| crystal | space group | case | functional | remark | result |
|---|---|---|---|---|---|
| K2Pd2CoS4(110) slab | Fmmm | t_film = 5.3 Å | PBEsol | - | density of states within about 0.2 eV of the Fermi energy 0.577 states/eV per atom; spin polarisation of the electronic states near the Fermi level 1.77 %; largest atomic spin magnetic moment 1.370 Bohr magnetons |
| Sn2SSe3 | Pmn21 | neutral Se-on-S antisite, 24-atom cell | r²SCAN+D3(BJ) | - | average outward breathing displacement of the defect's nearest neighbours 0.021 Å; greatest distance moved by any host atom 0.029 Å |
| orthorhombic Cu2GeSe3 | Imm2 | (010) surface, 5.8 Å film | r2SCAN | - | average nearest-neighbor distance 2.340 Å; film thickness (nucleus to nucleus) 4.122 Å; minimum nearest-neighbour distance 2.334 Å |
| Mg5Zn4Al4 | P-1 | neutral Zn_Mg (4-fold site), 26 atoms/cell | r2SCAN | - | average outward breathing displacement of the defect's nearest neighbours -0.134 Å; greatest distance moved by any host atom 0.139 Å |
| Ba2MgRuO6 | Fm-3m | Mo_Ru, site fraction 1/4 | r2SCAN | not the ground state | unit-cell parameter a 8.067 Å; avg. dopant–NN distance (6 neighbors) 1.927 Å; atomic volume change ΔΩ/Ω0 0.408 % |
| CsLaPbF6 | P3 | neutral V_F (4-fold site), 27 atoms/cell | PBEsol | - | M_tot per cell 1 Bohr magnetons; largest atomic spin magnetic moment 0.110 Bohr magnetons |
| Au7Ag2In2(110) slab | C2/m | t_film = 18.6 Å | PET-OMAD-S (machine-learned potential) | - | surface formation energy 0.97 J/m2 |
| Rh2Ni3 | - | film with its surfaces parallel to the (0001) planes, thickness ≈ 10 Å, indexed as {111} in the underlying cubic cell | HSE06 | - | net magnetization 0.77 μB per atom |
| TiFeNiAl | F-43m | neutral V_Ni, 32 atoms/cell | r2SCAN | - | density of states within about 0.4 eV of the Fermi energy 0.493 states/eV per atom; spin polarisation of the electronic states near the Fermi level 23.90 %; M_tot per cell 4.107 Bohr magnetons |
| GeTeSe | P2_1/c | - | rev-vdW-DF2 | doubtful: the gap is so narrow that the bands may be inverted | conduction-band effective mass 0.65 m_e |
| Sr2PtPd3Si4 | C222 | Ag_Pd (4-fold site), site fraction 1/9 | GAM | doubtful: it includes the strain energy of another functional's geometry | substitutional energy 1.65 eV |
| Li2Cu2TeO6 | C2/m | neutral Cu-on-Li antisite, 33-atom cell | r2SCAN | - | average outward breathing displacement of the defect's nearest neighbours -0.015 Å; greatest distance moved by any host atom 0.071 Å |